{"formula": "bare Si(100), with buckled dimers (p(2×2))", "case": "surface Si atom (bonded to 3 Si, and to In of the adsorbate; 0.1 Å below the adsorbate-free surface's top heavy atom) beside intact adsorbed InMe3, coverage 0.85 per nm²", "xc": "r2SCAN+rVV10", "remark": "at best metastable, as a reacted form is lower", "lower end of the Si–Si bond-length range [Å]": 2.31, "largest bond length d(Si–Si) [Å]": 2.38, "length of the Si-In bond to the adsorbed species [Å]": 2.83}